MACE-MPA-0 (machine-learned potential) predicts that Sn₂LaKO₆ (I4̄2m, No. 121) (-2.25% biaxial strain in the (001) plane) has an energy relative to the unstrained cell of 11.19 meV/atom and a mean in-plane stress, positive in tension of -6.094 GPa.

DFT (LDA) predicts that In2CS (R3m) has a volume of 19.8 Å³ per atom.

DFT-PBEsol gives PtY₂Li (Fm3̄m, No. 225) a volume of 21.0 Å³ per atom.

DFT-PBEsol gives Ta₂LiRbO₆ (R32, No. 155) a volume of 12.4 Å³ per atom.